Computed values

| compound | space group | method | remark | result |
|---|---|---|---|---|
| Ru2 Y1 Zn20 | Fd-3m | DFT (r2SCAN) | metallic, and in good metals electrons carry most of the heat | Pugh's ratio B/G 1.74; longitudinal sound velocity 4.96 km s⁻¹; shear-wave speed c_s 2.83 km s⁻¹; average sound velocity 3.15 km s⁻¹; Debye temperature T_D 379 K; minimum phonon thermal conductivity 0.97 W/m-K |
| NdCrAsO | P4/nmm | DFT (r2SCAN) | - | R(450 nm) 27 %; R(550 nm) 23 %; R(633 nm) 29 %; R(650 nm) 29 % |
| Ba2 Hf1 Mn1 O6 | Fm-3m | r2SCAN+U | - | Pugh's ratio B/G 1.50; longitudinal sound velocity 6.54 km s⁻¹; shear-wave speed c_s 3.88 km s⁻¹; average sound velocity 4.30 km s⁻¹; Debye temperature T_D 543 K; minimum phonon thermal conductivity 1.4 W/m-K |
| C10H10ClN3O2S | Cc | r2SCAN+rVV10 | - | average volume per atom 10 A^3/atom |
| Mg1 Mo1 Pt2 | P4/mmm | DFT (r2SCAN) | - | real part ε_1 of the complex permittivity for 633 nm light -6.2; imaginary part of the dielectric constant at a wavelength of 633 nm 25 |
| Ir3Zn2Ga2 | R-3m | DFT (r2SCAN) | - | ρλ along the worst axis 16.5 ×10⁻¹⁶ Ω m² |
| Au3 Ge1 V12 | Pmmm | DFT (r2SCAN) | - | average Bader charge of V 0.63 e; average Bader charge of Au -2.03 e; average Bader charge of Ge -1.42 e |
| Au2 Sb1 Sc5 | I4/mcm | DFT (r2SCAN) | - | computed band gap including spin-orbit coupling 0.00 eV |
| C7H12AgNO3S | C2 | r2SCAN+rVV10 | - | V_zz at the S nucleus -19.9 ×10²¹ V/m²; EFG asymmetry (S) 0.75; S NQCC (absolute value) 33.4 MHz; S NQR frequency ν_NQR (highest line) 18.2 MHz |
| Ac1 Cs1 Li2 Sb2 | P-3m1 | r2SCAN+rVV10 | - | computed smallest direct gap including spin–orbit coupling (SOC) 1.11 eV |
| Ir5 Y1 Zr4 | P4/mmm | DFT (r2SCAN) | - | nearest-neighbour Zr–Ir distance 2.76 Å; nearest-neighbour Y–Ir distance 3.10 Å |
| Co5 Ir4 | I4/mmm | DFT (r2SCAN) | - | Ir atomic magnetic moment μ(Ir) 0.26 Bohr magnetons |